compound & case & method & remark & Al 2p3/2 core-electron binding energy (CEBE) from the adsorbate-free substrate's vacuum level on a scale anchored to one measured line [eV] \\
\hline
a-Al$_{2}$O$_{3}$ with F coverage of 7.2 nm⁻² & surface Al atom (bonded to F and 2 O, and to F of the adsorbate; 1.0 Å below the adsorbate-free surface's top heavy atom) beside intact adsorbed WF6, surface coverage 0.90 nm⁻² & r²SCAN ΔSCF on r²SCAN+rVV10 geometries & its lab check passed, but had no case like this; one small patch, and a learned potential made the glass; the surface is metastable, as it has a lower form; its calibration, in a metal, may not carry over; a bond of the surface opens & 81.29 \\